{"formula": "interstitial H near the interface of HfO2/SiO2 on Si(001)", "case": "SiO2/Si(001) interface 1 (upper Si face), 1.3 Å into the a-SiO2, bound to 1 Si in the +1 charge state and 1 Si in the -1 state", "xc": "TASK", "remark": "one site in one model; a metastable level in HSE06; its rebonding leaves an atom further out short of a bond; not converged with the cell's size; the same calculation in HSE06 missed its lab check", "transition level above valence band of Si (+1/0) [eV]": 0.23}
{"formula": "Si3≡Si• center with its central Si replaced by N near the interface between SiO2 and Si(001)", "case": "d_int = 0.8 Å (in Si, from interface #2)", "xc": "TASK", "remark": "one site in one model; one charge is only metastable; the same calculation in HSE06 missed its lab check", "transition level above valence band of Si (-1/-2) [eV]": 1.38}
{"formula": "B on Si's site with added H near the interface of HfO2 on Si(001)", "case": "8.6 Å into the Si from interface 1, the upper (001) face of Si against HfO2", "xc": "HSE06 hybrid DFT", "remark": "one site in one model; one charge is only metastable; this method missed its lab check", "transition level above valence band of Si (0/-1) [eV]": 1.32}
{"formula": "N on Si's site with added H near the interface of Si3N4 on Si(001)", "case": "4.3 Å into the Si from interface 1", "xc": "r2SCAN meta-GGA", "remark": "one site in one model; one charge is only metastable; the passivant doesn't stay bonded at the defect; the same calculation in HSE06 missed its lab check", "transition level above valence band of Si (+2/0) [eV]": -0.02, "transition level above valence band of Si (+1/0) [eV]": -0.23}